Computed values

Calculations on In4NSbPAs in Cm (under uniaxial strain of -0.75% in the [010] direction) with PBEsol yield a strain energy per atom of 0.053 meV/atom and a σ (uniaxial, tension positive) of -0.237 GPa.